Within LDA, FeTaNbO6 in Cm (spins up-up-down) is found to have a net spin moment of 0.15 μB/atom. Within PBEsol, orthorhombic In2CuMnS4 in Amm2 is found to have a net spin moment of 0.52 μB/atom. Within r²SCAN+SOC, tetragonal TiFeGa in I4mm (remark: doubtful) is found to have a net spin moment of 0.27 μB/atom. cubic Ni7Si in Fm-3m was studied in AM05, where its net spin moment equals 0.33 μB/atom. Within vdW-DF2, tetragonal Ti3Cr2C2N3 in I4mm (at 4 GPa) is found to have a net spin moment of 0.45 μB/atom. Within r2SCAN, FeCo6Ga3 in P21/m (-1.5% uniaxial strain along [100]) is found to have a net spin moment of 1.12 μB/atom. Within PBEsol+SOC, tetragonal MnPtPd2 in P4/mmm is found to have a net spin moment of 1.04 μB/atom. Within MS0, orthorhombic CrCu3 in Pmmn (+2% biaxial strain in the (001) plane) is found to have a net spin moment of 0.00 μB/atom. tetragonal diiron carbide in I4/mcm (at 8 GPa) was studied in LDA, where its net spin moment equals 0.93 μB/atom. In experiments on Fe2C (ε) at ambient pressure, the saturation moment per atom is 1.15 μB. tetragonal V5CuFe4 in P4/mmm was studied in PBEsol, where its net spin moment equals 0.10 μB/atom. Within LDA, orthorhombic MnBAsO in Pmc21 (at 12 GPa) is found to have a net spin moment of 0.00 μB/atom. Within PBEsol+SOC, tetragonal UCoP2 in I4/mmm is found to have a net spin moment of 0.32 μB/atom. Within r2SCAN, TaMn2Ga in P4/mmm is found to have a net spin moment of 0.84 μB/atom. Within MS-PBEl, cubic Nb4Ti4Ru4Al3Ga in P-43m is found to have a net spin moment of 0.50 μB/atom. cubic chromium(III) hydride in Pm-3m was studied in r²SCAN-L, where its net spin moment equals 0.61 μB/atom. Within PBEsol, hexagonal UCuGe in P-6m2 is found to have a net spin moment of 0.83 μB/atom.